Compound, Space group, Method, Remark, Result
Mo6BaKSe6, "P-6, No. 174", PET-OMAD-S (machine-learned potential), -, bulk modulus 44 GPa
YLaGeN2O2, "P3m1, No. 156", MS-B86bl, -, harmonic mean of the directional hole effective masses 1.806 m0
Ga4Pd2CaSrSi2, "C2, No. 5", r²SCAN-L, doubtful: it includes the strain energy of another functional's geometry, formation energy -0.55 eV/atom
Ni2Pb3Se5, "Cmmm, No. 65", PBEsol+DMFT, -, calculated bandgap energy 0.00 eV